Simulation summary

Formula, Symmetry, System, Theory, Remark, Total reaction energy per atom removed [eV]
bulk ZrF4, C2/c, etch reaction ZrF4(s) + CF3COOH(g) → ZrF3(CF3COO)(g) + HF(g), RPBE//r2SCAN+rVV10, only r2SCAN+rVV10 has a lab check's verdict, 0.84
"fluorinated α-Al2O3(0001), with 15.3 F per nm²", -, "reaction Al* + 3 F* + 3 SiH4(g) → Al vacancy + AlH3(g) + 3 SiH3F(g) at a top Al atom (originally bonded to 3 O and 3 F), 1.37 nm² cell", rev-vdW-DF2//r2SCAN+rVV10, r2SCAN+rVV10 missed its lab check on which materials etch, 5.81
HfF4(100) with one added HfF4 unit, -, "reaction Hf* + 4 F* + 3 Hhfac(g) → HfF(hfac)3(g) + 3 HF(g) at the added Hf atom (originally bonded to 6 F), lateral cell area of 1.52 nm²", rev-vdW-DF2//r2SCAN+rVV10, r2SCAN+rVV10 missed its lab check on which materials etch, 1.13
amorphous AlF3, -, "reaction Al* + 3 F* + 2 Hacac(g) → Al vacancy + AlF(acac)2(g) + 2 HF(g) at a top Al atom (originally bonded to 5 F), 1.39 nm² cell", RPBE//r2SCAN+rVV10, r2SCAN+rVV10 missed its lab check on which materials etch; one site of one small amorphous model, 1.91